[r2SCAN+SOC] C4H14F5InN2 (space group Ibam): r2SCAN band gap with spin-orbit coupling = 6.31 eV
[r2SCAN+SOC] K2PbZrTe4 (space group P2/m): r2SCAN band gap with spin-orbit coupling = 0.29 eV
[r2SCAN+SOC] monoclinic Sr2LaNbO6 (space group P2_1/c): r2SCAN band gap with spin-orbit coupling = 3.73 eV
[r2SCAN+SOC] trigonal RbCdInCl6 (space group P312): r2SCAN band gap with spin-orbit coupling = 4.27 eV
[r2SCAN+SOC] monoclinic KTl2PaS4 (space group P2/m): r2SCAN band gap with spin-orbit coupling = 0.74 eV
[r2SCAN+SOC] monoclinic zirconium diselenide (ZrSe2) (space group P2_1/m): r2SCAN band gap with spin-orbit coupling = 0.88 eV; vs experiment: ZrSe2 (1T, P-3m1): band gap 1.1 eV
[r2SCAN+SOC] monoclinic C6H14Cl2Na2O9S2 (space group C2/c): r2SCAN band gap with spin-orbit coupling = 5.46 eV
[r2SCAN+SOC] tetragonal YBi2O4At (space group P4/mmm): r2SCAN band gap with spin-orbit coupling = 0.38 eV
[r2SCAN+SOC] cubic NbFeOsAl (space group F-43m): r2SCAN band gap with spin-orbit coupling = 0.12 eV
[r2SCAN+SOC] orthorhombic Rb3InH6 (space group Cmc2_1): r2SCAN band gap with spin-orbit coupling = 3.18 eV
[r2SCAN+SOC] monoclinic Ga(NH3)2Cl3 (space group C2/m): r2SCAN band gap with spin-orbit coupling = 3.96 eV
[r2SCAN+SOC] cubic Cs2HgSnCl6 (space group Fm-3m): r2SCAN band gap with spin-orbit coupling = 0.68 eV